Calculated properties

r²SCAN predicts that La9Al3N2 (space group P-3m1) has an on-site magnetic moment m_N of 0.03 μB.

r²SCAN gives Sr$_2$RhZrO$_6$ (space group P-1) a mean Sr Bader volume of 16.1 Å³, a mean Rh Bader volume of 10.5 Å³, a mean Zr Bader volume of 9.7 Å³ and a mean O Bader volume of 12.8 Å³.

r²SCAN shifted to the HSE06 gap with spin–orbit coupling gives Bi$_2$WO$_4$(TeO$_3$)$_2$ (space group C2/c) a b-axis refractive index at 589 nm of 2.39, a RI at 589 nm (vibration direction 14° from a) of 2.41 and a refractive index at 589 nm at 13° to the c axis of 2.46.

r²SCAN predicts that Sc$_6$NS$_5$ (space group C2/m) has an average Sc Bader charge of 1.64 e, an average N Bader charge of -2.11 e and an average S Bader charge of -1.55 e.

r²SCAN predicts that LaPtP (space group I41md) has a lanthanum 5d density of states at the Fermi energy per eV per lanthanum atom of 0.59, a lanthanum 4f density of states at the Fermi energy per eV per lanthanum atom of 0.066, a platinum 5d density of states at the Fermi energy per eV per platinum atom of 0.16 and a phosphorus 3p density of states at the Fermi energy per eV per phosphorus atom of 0.20.

r²SCAN gives Mn$_5$Ge (space group Cmmm) a reflectance (λ = 450 nm) of 47 %, a reflectance (λ = 550 nm) of 50 %, a reflectance (λ = 633 nm) of 49 % and a reflectance (λ = 650 nm) of 50 %.

r²SCAN+rVV10 predicts that Co5RuTe12 (space group C2/m) has a d$_{NN}$(Co–Te) of 2.53 Å and a d$_{NN}$(Ru–Te) of 2.62 Å.

HSE06 predicts that Ba2IrH5 (space group I4mm) has a calculated band gap of 0.79 eV.